{"compound": "C1 Si1", "space_group": "P6_3mc", "system": "substitutional Ga on the Si site at the C core of the basal 90° Shockley partial dislocation, 4H polytype, Burgers vector 1/3⟨1-100⟩, line along ⟨11-20⟩, glide plane (0001), core structure: glide set, with the double-period reconstruction, one defect per 12.3 Å of line", "method": "HSE06 on r²SCAN geometries", "remark": "the same calculation in r2SCAN missed its lab check in Si", "binding energy to the dislocation in charge state -1 (positive = attractive) [eV]": 0.51, "binding energy to the dislocation in charge state 0 (positive = attractive) [eV]": 0.96}
{"compound": "Ir", "space_group": "Fm-3m", "system": "Ir-site Cr impurity at the edge dislocation (b = 1/2⟨110⟩), b = 1/2⟨110⟩, line direction ⟨112⟩, slip plane (111), defect spacing of 9.4 Å along the line", "method": "r²SCAN on PBEsol geometries", "remark": "this method missed its lab check in other metals", "binding energy to the dislocation (positive = attractive) [eV]": 0.24}
{"compound": "W", "space_group": "Im-3m", "system": "substitutional Cu on the W site at the 1/2⟨111⟩ screw dislocation, b = 1/2⟨111⟩, line direction ⟨111⟩, defect spacing of 8.2 Å along the line", "method": "RPBE on PBEsol geometries", "remark": "the same calculation in r2SCAN missed its lab check", "binding energy to the dislocation (positive = attractive) [eV]": 0.85}
{"compound": "Ga1 N1", "space_group": "P6_3mc", "system": "Ga-site Na at a c-type TSD, pure screw, b = [0001] along its own line, minimum-energy core found, single defect in a cell 10.4 Å long along the line", "method": "HSE06 on r²SCAN geometries", "remark": "the same calculation in r2SCAN missed its lab check in Si", "segregation energy from the bulk (charge state -2) to the dislocation core (charge state +1), Fermi level at mid-gap, sign chosen so that positive means attraction [eV]": 3.43, "binding energy to the dislocation in charge state +1 (positive = attractive) [eV]": 5.70, "binding energy to the dislocation in charge state 0 (positive = attractive) [eV]": 4.33, "binding energy to the dislocation in charge state -1 (positive = attractive) [eV]": 3.02, "binding energy to the dislocation in charge state -2 (positive = attractive) [eV]": 1.90}
{"compound": "Si", "space_group": "Fd-3m", "system": "S interstitial at the interstitial-type Frank partial dislocation, Burgers vector 1/3⟨111⟩, line along ⟨110⟩, fault plane (111), core structure: 5/7 ring, with every atom fourfold, one defect per 15.4 Å of line", "method": "dielectric-dependent r²SCAN hybrid on r²SCAN geometries", "remark": "the same calculation in r2SCAN missed its lab check", "binding energy to the dislocation in charge state 0 (positive = attractive) [eV]": 2.28}
{"compound": "GaAs", "space_group": "F-43m", "system": "Si on Ga's site at the As core of the 90° Shockley partial, Burgers vector 1/6⟨112⟩, line along ⟨110⟩, glide plane (111), core structure: glide set, with the double-period reconstruction, one defect per 16.0 Å of line", "method": "dielectric-dependent r²SCAN hybrid on r²SCAN geometries", "remark": "the same calculation in r2SCAN missed its lab check in Si; includes the potential of a charged line, which depends on the cell", "binding energy to the dislocation in charge state +1 (positive = attractive) [eV]": 0.04}
{"compound": "Mo", "space_group": "Im-3m", "system": "Mo vacancy at the ⟨100⟩ edge dislocation, Burgers vector b = ⟨100⟩, ξ = ⟨011⟩, glide on (011), linear defect density of 1 per 8.9 Å", "method": "GGA-PBEsol", "remark": "the same calculation in r2SCAN missed its lab check in other metals", "binding energy to the dislocation (positive = attractive) [eV]": 2.52}
{"compound": "Cu", "space_group": "Fm-3m", "system": "Cu-site Y impurity at the edge dislocation (b = 1/2⟨110⟩), b = 1/2⟨110⟩, line direction ⟨112⟩, slip plane (111), defect spacing of 8.7 Å along the line", "method": "RPBE on PBEsol geometries", "remark": "the same calculation in r2SCAN missed its lab check", "binding energy to the dislocation (positive = attractive) [eV]": 0.77}
{"compound": "Ge", "space_group": "Fd-3m", "system": "nickel replacing germanium at the Shockley partial of 90° character, Burgers vector 1/6⟨112⟩, line along ⟨110⟩, glide plane (111), core structure: glide set, with the double-period reconstruction, one defect per 16.1 Å of line", "method": "r²SCAN", "remark": "this method missed its lab check in Si", "segregation energy from the bulk (charge state -1) to the dislocation core (charge state -2), Fermi level at mid-gap, sign chosen so that positive means attraction [eV]": 0.87, "binding energy to the dislocation in charge state -1 (positive = attractive) [eV]": 0.85, "binding energy to the dislocation in charge state -2 (positive = attractive) [eV]": 1.08}
{"compound": "Ru", "space_group": "P6_3/mmc", "system": "F interstitial at a basal ⟨a⟩ edge dislocation, 1/3⟨11-20⟩(0001) slip system, line direction ξ = ⟨1-100⟩, 1 defect per 9.3 Å of line length", "method": "r²SCAN on PBEsol geometries", "remark": "this method missed its lab check in other metals", "binding energy to the dislocation (positive = attractive) [eV]": 4.11}